DFT results

Mg3Y3CuZn2 (P-62m, hexagonal); PBEsol (remark: without LO-TO splitting); highest-frequency Γ mode without LO–TO splitting: 262 cm^-1
FeCoNi3 (I4mm, tetragonal), (100)-oriented surface, thickness t = 4.9 Å; r2SCAN (remark: doubtful: the cells may differ in a second way, such as a distortion that only some of them made, so their differences needn't come from the stated change); extent of the slab's atomic coordinates along the surface normal: 3.925 Å